Simulation summary

Crystal  Space group  System  Theory  Remark  Volume [Å³ per atom]
TaW2S4  C2/m  -  r2SCAN+D3(BJ)  -  16.2
tetragonal CdZn4Te4S  I-4, no. 82  -  Stillinger-Weber (force field)  -  27.5
orthorhombic Co4Ni  Immm, no. 71  -  HSE  doubtful: the cell isn't fully relaxed  11.6
rhombohedral GaAl3SbAs3  R3m, no. 160  -2.4% uniaxial deformation along [1-100]  HSE  -  24.1
monoclinic YLuTa2O8  C2, no. 5  -  MACE-MPA-0 (machine-learned potential)  -  12.3
trigonal CsYSnCl6  P312, no. 149  -2.25% biaxial strain parallel to (0001)  r²SCAN  -  37.6
hexagonal Ta2P3  P-6m2, no. 187  -  HSE12s  -  16.7
cubic Ti3SnC  Pm-3m, no. 221  -  PET-OMAD-S (machine-learned potential)  -  14.8
trigonal TaWSiC3  P3m1, no. 156  -  PET-OMat-S (machine-learned potential)  -  12.6
tetragonal Ti3Cu2  I4/mmm, no. 139  at a pressure of 8 GPa  optPBE-vdW  -  14.2
monoclinic Mg3Zn2O5  C2/m, no. 12  +1.5% biaxial strain parallel to (010)  GGA-PBEsol  -  9.7
Ga2Al2As3Bi  Fmm2  -  WC  -  25.2
tetragonal Hf2RhAu3  P4mm, no. 99  +0.5% uniaxial deformation along [110]  GGA-PBEsol  -  17.5
Pd2CuIn  P4/mmm  -  GGA-PBEsol  -  15.0
cubic Ti6CuPd  Pm-3, no. 200  -  GGA-PBEsol  -  15.3
tetragonal CdSnBi2  I-42d, no. 122  -  LDA  -  36.0